DFT results

When one impact of a neutral 25 eV Ne atom on MoS2 (monolayer) (normal incidence, impact parameters 1.44 Å and 1.89 Å to two topmost S atoms, T = 0 K) is calculated with PBEsol molecular dynamics (remark: not checked against measurements; one trajectory, not a mean), the greatest recoil energy of any of the slab's atoms is 2.29 eV.